Calculated properties

Task: estimate the TASK on r²SCAN geometries result for InP (F-43m) at a substitutional B doping level of 3.1×10²⁰ cm⁻³ (In-site dopant fraction x = 1.56%) (periodic impurity array (q = 0), undoped r2SCAN+rVV10 latt. params., w/o SOC) (remark: not checked against measurements).
Answer: number of free carriers per dopant in the host's bands 0.00

Q: What does LAK on r²SCAN geometries give for cubic ZnS (F-43m) doped with Ga on 6.25% of the Zn sites (1.6×10²¹ cm⁻³) (neutral dopants on a regular lattice, r2SCAN cell of the dopant-free crystal, SOC off) (remark: not checked against measurements; one dopant per cell can't show mixed charge states)?
A: The number of free carriers per dopant in the host's bands is 0.00.

Q: What does r2SCAN give for thallium-doped diamond (Fd-3m, 1.56% of C sites substituted, 2.8×10²¹ cm⁻³) (neutral dopants on a regular lattice, r2SCAN cell of the dopant-free crystal, SOC off) (remark: not checked against measurements; one dopant per cell can't show mixed charge states)?
A: The number of free carriers per dopant in the host's bands is 0.00.

Q: What does LAK on r²SCAN geometries give for Si3Ge in the P-4m2 structure with 6.25% substitution of Ge by Mn (7.5×10²⁰ cm⁻³) (non-SOC calculation, ordered alloy host at its undoped r2SCAN lattice constants, periodic neutral impurity array) (remark: not checked against measurements; one dopant per cell can't show mixed charge states)?
A: The number of free carriers per dopant in the host's bands is 0.00.

Q: What does r2SCAN give for 3C-SiC (F-43m) with Pb on 6.25% of the Si sites (3.0×10²¹ cm⁻³) (periodic array of neutral dopants, at the undoped r2SCAN lattice, no spin-orbit coupling) (remark: not checked against measurements)?
A: The number of free carriers per dopant in the host's bands is 0.00.

Q: What does r2SCAN give for lutetium-doped In2O3 (Ia-3) containing 4.8×10²⁰ cm⁻³ of substitutional Lu_In (1.56% of that sublattice) (dopants: neutral and periodic, site neighbors: 6 O, lattice: undoped r2SCAN, site symmetry: 2, SOC: off) (remark: not checked against measurements; another form is close in energy, and other methods may prefer it)?
A: The number of free carriers per dopant in the host's bands is 0.00.